Simulation summary

Formula	Space group	System	Theory	Remark	Result
TiTa$_{2}$VSi$_{8}$	No. 5	$\mathrm{Ti_{Si}}$ (q = 0) (next to 2 Si, 4 Ta and 2 V), calculated in a cell of 36 atoms	DFT-r2SCAN	-	DOS within ~0.4 eV of E$_{F}$ 0.425 states/eV per atom
Ru7B3	P63mc	-	DFT-PBEsol	-	DOS within ~0.4 eV of E$_{F}$ 0.855 states/eV per atom
NbTi3O8	C2/m	-	DFT-HSE06	-	DOS within ~0.4 eV of E$_{F}$ 0.396 states/eV per atom
NbNiSi	No. 74	$\mathrm{Va_{Ni}}$ (q = 0), calculated in a cell of 36 atoms	HISS	-	DOS within ~0.4 eV of E$_{F}$ 0.433 states/eV per atom
Fe$_{9}$PtPdNi	No. 6	$\mathrm{Va_{Fe}}$ (q = 0) (next to 8 Fe, 2 Ni and 2 Pt), calculated in a cell of 24 atoms	DFT-r2SCAN	-	DOS within ~0.4 eV of E$_{F}$ 0.746 states/eV per atom; spin polarization near the Fermi level -64.30 %; total spin moment per cell 51.31 μB; largest on-site spin moment 3.024 μB
ordered ZrCuGe$_{0.5}$Si$_{0.5}$Sb	No. 115	$\mathrm{Cu_{Si}}$ (q = 0), calculated in a cell of 32 atoms	r2SCAN+D3(BJ)	-	DOS within ~0.4 eV of E$_{F}$ 0.259 states/eV per atom
BaAg2ZnF8	P-1	neutral F interstitial, 36-atom cell	DFT-PBEsol	-	DOS within ~0.4 eV of E$_{F}$ 0.380 states/eV per atom
Sn7SiGe8	Cm	neutral Ge vacancy (site 5 of 8), 48-atom cell	DFT-HSE06	doubtful: a label or description may not fit the structure that was computed	DOS within ~0.4 eV of E$_{F}$ 0.151 states/eV per atom
CuIn$_{2}$	No. 142	$\mathrm{Cu_{In}}$ (q = 0) (10-fold site), calculated in a cell of 24 atoms	DFT-PBEsol	-	DOS within ~0.4 eV of E$_{F}$ 0.321 states/eV per atom
Ba$_{4}$SrGaAl$_{5}$	No. 187	$\mathrm{In_{Ga}}$, sublattice concentration 1/4	TM	-	DOS within ~0.4 eV of E$_{F}$ 0.658 states/eV per atom
Sc$_{2}$SnAs	No. 166	$\mathrm{Sc_{Sn}}$ (q = 0), calculated in a cell of 28 atoms	DFT-r2SCAN	-	DOS within ~0.4 eV of E$_{F}$ 0.562 states/eV per atom
TiRhAs	No. 62	-	WC	doubtful: the average over energy may be far from the value at the Fermi level itself, and can even change the other way	DOS within ~0.4 eV of E$_{F}$ 0.479 states/eV per atom